DFT results

## pair of neutral Te and Tl atoms in vacuum, spin-polarized (unrestricted), lowest state found
scalar-relativistic r²SCAN results
expectation value of S² at a separation of 1.5 Å: 0.75
expectation value of S² at a separation of 1.6 Å: 0.76
expectation value of S² at a separation of 1.8 Å: 0.76
expectation value of S² at a separation of 2 Å: 0.76
expectation value of S² at a separation of 2.2 Å: 0.76
expectation value of S² at a separation of 2.4 Å: 0.76

## pair of neutral Ga and Pb atoms in vacuum, spin-polarized (unrestricted), lowest state found
scalar-relativistic r²SCAN results
expectation value of S² at a separation of 2.4 Å: 3.76

## pair of neutral Ni and Rb atoms in vacuum, spin-polarized (unrestricted), lowest state found
scalar-relativistic r²SCAN results
expectation value of S² at a separation of 0.25 Å: 0.76
expectation value of S² at a separation of 0.3 Å: 0.76
expectation value of S² at a separation of 0.35 Å: 0.76
expectation value of S² at a separation of 0.4 Å: 3.76
expectation value of S² at a separation of 0.45 Å: 3.75
expectation value of S² at a separation of 0.5 Å: 0.77

## an isolated pair of neutral Ni and Pt atoms, lowest electronic state found, spin-unrestricted
scalar-relativistic r²SCAN results
expectation value of S² at a separation of 0.35 Å: 0.00
expectation value of S² at a separation of 0.4 Å: 0.00
expectation value of S² at a separation of 0.45 Å: 0.00
expectation value of S² at a separation of 0.5 Å: 0.00
expectation value of S² at a separation of 0.6 Å: 0.00
expectation value of S² at a separation of 0.7 Å: 0.00

## an isolated pair of neutral K and Fe atoms, lowest electronic state found, spin-unrestricted
scalar-relativistic r²SCAN results
expectation value of S² at a separation of 1.1 Å: 0.75
expectation value of S² at a separation of 1.2 Å: 0.75
expectation value of S² at a separation of 1.3 Å: 0.76
expectation value of S² at a separation of 1.4 Å: 0.77
expectation value of S² at a separation of 1.5 Å: 0.81
expectation value of S² at a separation of 1.6 Å: 0.92

## pair of neutral K and In atoms in vacuum, spin-polarized (unrestricted), lowest state found
scalar-relativistic r²SCAN results
expectation value of S² at a separation of 0.6 Å: 2.05
expectation value of S² at a separation of 0.7 Å: 2.01
expectation value of S² at a separation of 0.8 Å: 2.01
expectation value of S² at a separation of 0.9 Å: 2.02
expectation value of S² at a separation of 1 Å: 2.02
expectation value of S² at a separation of 1.1 Å: 2.01

## pair of neutral Mn and Hg atoms in vacuum, spin-polarized (unrestricted), lowest state found
scalar-relativistic r²SCAN results
expectation value of S² at a separation of 1.3 Å: 8.76
expectation value of S² at a separation of 1.4 Å: 8.76
expectation value of S² at a separation of 1.5 Å: 15.76
expectation value of S² at a separation of 1.6 Å: 9.25
expectation value of S² at a separation of 1.8 Å: 9.11
expectation value of S² at a separation of 2 Å: 9.08

## pair of neutral Ar and Mn atoms in vacuum, spin-polarized (unrestricted), lowest state found
scalar-relativistic r²SCAN results
expectation value of S² at a separation of 0.5 Å: 0.75
expectation value of S² at a separation of 0.6 Å: 0.75
expectation value of S² at a separation of 0.7 Å: 0.75
expectation value of S² at a separation of 0.8 Å: 0.75
expectation value of S² at a separation of 0.9 Å: 0.76
expectation value of S² at a separation of 1 Å: 3.76